Calculated properties

crystal; space group; system; theory; result
GeTe2; P-3m1; on the lattice of PtTe2; DFT-r2SCAN; "DOS within ~0.2 eV of EF 0.491 states/eV per atom; avg. Fermi velocity vF 11.21 10⁵ m/s"
GeSi2C2Sn; No. 156; under +5.4% shear between [1-100] and [11-20]; DFT-HSE06; DOS within ~0.2 eV of EF 0.095 states/eV per atom